{"compound": "the gas-phase dissociation MoF(OH)⁺ → MoF⁺ + OH", "method": "ωB97M-V//ωB97X-D3(BJ)", "remark": "not checked against measurements", "ΔE of dissociation at 0 K [eV]": 4.17}
{"compound": "gas-phase dissociation SiHMeCl2⁻ → SiMeCl2⁻ + H", "method": "ωB97M-V//ωB97X-D3(BJ)", "remark": "not checked against measurements; the ion is at best metastable", "ΔE of dissociation at 0 K [eV]": 1.67}